Calculated properties

According to r²SCAN, hexagonal ZrNbRuC in P6<sub>3</sub>mc has a mass density of 8.440 g/cm³, an average nearest-neighbour interatomic distance of 2.353 Å, a lattice parameter a of 3.148 Å, a c-axis length of 13.63 Å and a mean distance between the ruthenium site and the 12 closest atoms of 2.957 Å.
According to DD-RSH-CAM, Na2LaScTe4 in P2/m has a theoretical E<sub>g</sub> of 1.97 eV.
According to LDA, Al4N3P in Cm has a cell volume per atom of 12.4 Å³ per atom.
According to r²SCAN, hexagonal InGa<sub>2</sub>P<sub>3</sub> in P6<sub>3</sub>mc has a theoretical E<sub>g</sub> of 1.29 eV.